Calculations on Ti4ZrMo3C4 (R3m) with r2SCAN+SOC yield an energy of formation of -0.50 eV/atom.